With hybrid DFT (HSE06), we obtain for near-interfacial nitrogen vacancy in the Al2SiO5/GaN(0001) system (6.2-Å depth in GaN relative to interface 2, (000-1) (N-polar) GaN face adjoining Al2SiO5, bonded to 4 Ga atoms) (remark: one site in one model; this method missed its lab check) a (+1/0) charge transition level above the VBM of amorphous Al2SiO5 of 3.93 eV, a (+1/0) charge transition level below the CBM of amorphous Al2SiO5 of 1.79 eV, a 0/-1 trap level above the GaN valence band edge of 3.06 eV, a CTL (0/-1) depth below the GaN CBM of 0.15 eV, a (0/-1) charge transition level above the VBM of amorphous Al2SiO5 of 4.01 eV and a (0/-1) charge transition level below the CBM of amorphous Al2SiO5 of 1.71 eV.